Calculations on an In atom (with a share of the trapped electrons; neighbours O at 2.12, 2.12, 2.16 and 2.50 Å; nearest metal Zn at 2.69 Å; 1.7 Å from the defect) at an O vacancy holding one H (charge -1; as H on metal; the missing O was bonded to 2 In and 2 Zn; nearest metals In at 1.7 Å, Zn at 1.8 Å, In at 2.1 Å, Zn at 2.3 Å and Ga at 3.4 Å) in reduced-density amorphous InGaZnO4 (ρ = 5.24 g cm⁻³) with LAK ΔSCF on r2SCAN geometries (remark: not checked against measurements; a learned potential made the glass; it may ionize in a larger cell; metals trap two of the electrons, and in HSE06 such forms are almost never as stable as charge +1; without the cell's charged background, about 0.2 eV higher per unit of positive charge) yield a core-level In 3d binding-energy shift (relative to its element's mean in the defect-free film) of -0.76 eV.